Computed values

Formula & Symmetry & System & Method & Remark & γ_surf [J/m^2] \\
\hline
(110) MgGa2GeO6 surface & C2/c, No. 15 & d_slab = 12.9 Å & GAM & doubtful: it includes the strain energy of another functional's geometry & 0.81 \\
TaPd3 & P63/mmc & (0001) surface, 11.5 Å film & PBEsol & - & 1.96 \\
(001) MgLaSn surface & I4/mmm, No. 139 & d_slab = 8.2 Å & PBEsol & - & 0.64 \\
(10-10) RbAgF2 surface & R-3m, No. 166 & d_slab = 5.9 Å & r2SCAN & doubtful: it includes the strain energy of another functional's geometry & 0.20 \\
(110) Sr2Ca2Mg surface & I4/mmm, No. 139 & d_slab = 14.7 Å & HSE06 & doubtful: it includes the strain energy of another functional's geometry & 0.42 \\
PtCuAl & P-3m1 & (11-20) surface, 4.2 Å film & rev-vdW-DF2 & doubtful: it includes the strain energy of another functional's geometry & 1.60 \\
(100) LaVNiP2 surface & I-4m2, No. 119 & d_slab = 3.8 Å & PBEsol & - & 1.41 \\
(100) Ruddlesden-Popper Ba2ZrO4 surface & - & d_slab = 10.4 Å & SOGGA & doubtful: it includes the strain energy of another functional's geometry & 0.92 \\
MoCr8 & I4/mmm & (101) surface, 8.1 Å film & HSE06 & doubtful: it includes the strain energy of another functional's geometry & 3.85 \\
(001) MnPt2Cu6 surface & C2/m, No. 12 & d_slab = 11.1 Å & PBEsol & not the ground state & 1.86 \\
ZrTi3Nb3 & P21/m & (010) surface, 11.8 Å film & r2SCAN & - & 1.99 \\
(101) Sc5PdGa4 surface & P4/mmm, No. 123 & d_slab = 13.0 Å & r2SCAN & - & 1.56 \\
(010) CaO2 surface & C2/c, No. 15 & d_slab = 3.5 Å & WC & - & 1.11 \\
NaMg2InSe4 & I-42m & (100) surface, 6.2 Å film & HISS & doubtful: it includes the strain energy of another functional's geometry & 0.60 \\
(100) Au5Ag4 surface & I4/mmm, No. 139 & d_slab = 8.6 Å & r²SCAN+D4 & - & 1.39 \\
Cs6AlSb3 & P21/m & (010) surface, 6.4 Å film & PBEsol & - & 0.20 \\